{"formula": "bare Ru(10-10)", "case": "reaction Ru(EtCp)2 → Ru(EtCp)* + EtCp* (Ru(EtCp)2 = bis(ethylcyclopentadienyl)ruthenium), 0.92 nm² cell, gas at 10 Pa", "xc": "transition-state theory on r²SCAN+rVV10", "remark": "this method missed its lab check on sticking probabilities; a higher saddle may lie on the way; crowded by its periodic images; its electronic state is in doubt; r2SCAN+rVV10's magnetism here may be an artefact; the adsorbed molecule has a nearly broken bond; the saddle may be that of another motion; with estimated vibrations", "log10 of the prefactor of the reaction from the adsorbed state in s⁻¹ at 250 °C": 13.2, "log10 of the rate constant from the adsorbed state in s⁻¹ at 250 °C": 6.3}
{"formula": "pristine (100) surface of TiN", "case": "reaction Ru(tmm)(CO)3 → Ru(tmm)(CO)2* + CO* (Ru(tmm)(CO)3 = tricarbonyl(trimethylenemethane)ruthenium) at a full inhibitor layer of imidazole (bound by imidazole → C3H3N2* + ½ H2; 3.9 per nm²), supercell area of 1.78 nm²", "xc": "r²SCAN+rVV10", "remark": "not checked against measurements; from a constrained structure, not a true saddle; the inhibitors move aside, over an unknown barrier", "transition-state energy relative to the separated reactants [eV]": 1.28, "increase in TS energy caused by the inhibitor, relative to the uninhibited surface, each at its best site [eV]": 2.05}
{"formula": "amorphous HfO2 with 6.7 OH per 100 Å² of surface", "case": "reaction [C6H6N]* + Hf(NO3)4 → NO3* + [C6H6N]Hf(NO3)3 at a full inhibitor layer of aniline (bound by aniline + OH* → C6H6N* + H2O; 4.2 per nm²), less one molecule per cell,, 1.19 nm² periodic slab, gas held at 10 Pa", "xc": "transition-state theory on r²SCAN+rVV10", "remark": "not checked against measurements; from a constrained structure, not a true saddle; in the adsorbed product the ligand only bridges to the surface; one patch of a glass that a learned potential made; with estimated vibrations", "log10(net TOF / s⁻¹) at 150 °C, without competing reactions": -5.4, "log10(net TOF / s⁻¹) at 250 °C, without competing reactions": -5.1, "log10(net TOF / s⁻¹) at 350 °C, without competing reactions": -4.9}
{"formula": "clean copper (111) surface", "case": "reaction Ta(NtBu)(NMe2)3 → Ta(NtBu)(NMe2)2* + NMe2* (Ta(NtBu)(NMe2)3 = (tert-butylimido)tris(dimethylamido)tantalum) at a full inhibitor layer of butanethiol (bound by BuSH → C4H9S* + ½ H2; 6.1 per nm²), less one molecule per cell,, supercell area of 1.48 nm²", "xc": "optB88-vdW//r²SCAN+rVV10", "remark": "not checked against measurements; a product has no bond to the surface, and might desorb; a surface atom is drawn up, over an unknown barrier; includes a rearrangement of the surface; the inhibitors move aside, over an unknown barrier", "ΔE_r for forming the adsorbed products from the non-interacting reactants [eV]": 0.70}
{"formula": "clean tungsten (110) surface", "case": "HfI4 adsorbed on a full inhibitor layer of aniline (bound by aniline → C6H6N* + ½ H2; 2.7 per nm²), 1.48 nm² periodic slab, gas held at 10 Pa", "xc": "transition-state theory on rev-vdW-DF2//r²SCAN+rVV10", "remark": "not checked against measurements; with estimated vibrations", "log10 θ_mol,eq (fractional, non-reactive) at 250 °C": -8.2}
{"formula": "methyl-terminated amorphous SiO2 with residual OH (2.8 Si-CH3 and 1.4 OH per nm²), a model of SiOCH", "case": "Si(NCO)4 adsorbed, supercell area of 1.45 nm²", "xc": "ωB97M-V//r²SCAN+rVV10", "remark": "not checked against measurements; one patch of a glass that a learned potential made; the slab may have a lower form", "non-dissociative adsorption energy (negative if bound) [eV]": -0.98}
{"formula": "model ruthenium native oxide, disordered RuO2 on Ru(0001), OH density 3.8 per nm²", "case": "reaction O-H* + Ti(NMe2)4 → O-Ti(NMe2)3* + HNMe2 (Ti(NMe2)4 = tetrakis(dimethylamido)titanium), supercell area of 1.57 nm²", "xc": "RPBE//r²SCAN+rVV10", "remark": "r2SCAN+rVV10 missed its lab check on barriers; a structure isn't fully relaxed; its electronic state is in doubt; one patch of a glass that a learned potential made", "transition-state energy relative to the separated reactants [eV]": 0.72}